Computed values

Task: estimate the r2SCAN+rVV10 result for a single Ti adatom at a type-A step edge (square microfacet) of Mg(0001) (remark: the adatom is metastable, as it's lower once it enters or rearranges the surface).
Answer: nearest-neighbour distance to Mg at the foot of the step 2.94 Å and unsigned Hirshfeld atomic spin moment at the foot of the step 2.42 μ_B